Simulation summary

r2SCAN+rVV10 gives the reaction SiH2Cl* → SiH2* + Cl* (decomposition of an adsorbed fragment; the group's Cl moves to a surface Ge atom that is three or more bonds from its site, and its Si atom bonds to a surface Ge atom that is two bonds from its site) at the two atoms of one dimer (Ge-SiH2Cl and Ge-Cl) on otherwise clean Ge(001)-2×1 at ε∥ = +1.5% (periodic surface cell, 2.64 nm²) a transition-state interatomic distance of the Cl–Ge bond made in the reaction of 2.41 angstrom, a transition-state interatomic distance of the Si–Ge bond made in the reaction of 2.91 angstrom, a R(Si-Cl) in the transition-state geometry, bond broken of 2.66 angstrom and a lower bound on the imaginary frequency of the transition state of 198 1/cm.